compound	space group	system	theory	remark	result
Zn<sub>5</sub>S<sub>2</sub>SeTe<sub>2</sub>	R3m, rhombohedral	neutral zinc monovacancy (VZn) (next to 3 S and 1 Se), 40-site supercell	r2SCAN meta-GGA	-	mean radial shift ⟨Δr⟩ of the defect's first neighbours (negative if inward) -0.003 Å; maximum host-atom displacement 0.188 Å
Ta3Mn	Pm-3n	neutral Ta-on-Mn antisite, 32-atom cell	HSE12s	doubtful: the cells may be in different spin or electronic states, so their differences needn't come from the stated change	electronic density of states near the Fermi level (within about 0.4 eV) 0.703 states/eV per atom
Sr<sub>2</sub>AuIn<sub>6</sub>	P-3, trigonal	neutral strontium monovacancy (VSr), 27-atom cell, chemical potentials of the pure elements	r2SCAN+SOC	doubtful: it includes the strain energy of another functional's geometry	E<sub>f</sub> 2.30 eV
BaPdGe<sub>2</sub>	R-3m, rhombohedral	(11-20) surface, film 12.8 angstroms in thickness	r2SCAN+SOC	-	workfunction 3.29 eV